Simulation summary

tetragonal lanthanum aluminum oxide (I4/mcm, #140)
functional: DFT (r2SCAN)
mass density: 6.52 g/cm^3
E_hull (compound itself excluded from the hull): -69 meV/atom
cohesion energy: 6.83 eV per atom
experimental value: LaAlO3 (perovskite, R-3c): density = 6.532 g/cm³ (from unit-cell volume)

tetragonal Ti₄N₄IBr₃ (P4mm, #99)
functional: DFT (r2SCAN)
mass density: 3.80 g/cm^3
E_hull (compound itself excluded from the hull): 36 meV/atom
cohesion energy: 5.11 eV per atom

orthorhombic Ba₃Ge (Cmcm, #63)
functional: r2SCAN+rVV10
mass density: 4.40 g/cm^3
E_hull (compound itself excluded from the hull): 53 meV/atom
cohesion energy: 3.13 eV per atom

orthorhombic MgCd₅As₄ (Ibca, #73)
functional: r2SCAN+rVV10
mass density: 5.86 g/cm^3
E_hull (compound itself excluded from the hull): 2 meV/atom
cohesion energy: 2.33 eV per atom

K2Hg3Cd3PoTe6 (P-6)
functional: r2SCAN+rVV10
mass density: 6.52 g/cm^3
E_hull (compound itself excluded from the hull): 52 meV/atom
cohesion energy: 2.19 eV per atom
electronic DOS g(E_F): 0.06 per eV per atom

hexagonal SrPt (P6₃/mmc, #194)
functional: r2SCAN+rVV10
mass density: 8.67 g/cm^3
E_hull (compound itself excluded from the hull): -4 meV/atom
cohesion energy: 4.88 eV per atom
electronic DOS g(E_F): 0.36 per eV per atom

trigonal Li₃Y₂GaN₄ (P3̄m1, #164)
functional: DFT (r2SCAN)
mass density: 4.72 g/cm^3
cohesion energy: 4.62 eV per atom

scheelite-type RbOsO₄
functional: DFT (r2SCAN)
mass density: 4.97 g/cm^3
E_hull (compound itself excluded from the hull): -14 meV/atom
cohesion energy: 4.77 eV per atom

La2NiO4 (P42/ncm)
functional: r2SCAN+U
mass density: 6.95 g/cm^3
E_hull (compound itself excluded from the hull): 10 meV/atom
experimental value: La2NiO4 (Fmmm): density = 7.02 g/cm³ (powder, 298 K, from literature cell parameters, X-ray density)

orthorhombic ZnGa₂SnN₄ (Pmn2₁, #31)
functional: DFT (r2SCAN)
mass density: 6.37 g/cm^3
E_hull (compound itself excluded from the hull): 10 meV/atom
cohesion energy: 4.06 eV per atom

monoclinic Cs₄Pr₂Se₃S₄ (P2, #3)
functional: DFT (r2SCAN)
mass density: 4.45 g/cm^3
E_hull (compound itself excluded from the hull): 33 meV/atom

cubic LiAg₂Zn (Fm3̄m, #225)
functional: DFT (r2SCAN)
mass density: 7.80 g/cm^3
E_hull (compound itself excluded from the hull): -15 meV/atom
cohesion energy: 2.35 eV per atom
electronic DOS g(E_F): 0.28 per eV per atom